DFT results

HSE06+D3(BJ) gives CIn4Cl6O (R3m) a calculated energy band gap of 2.9 eV.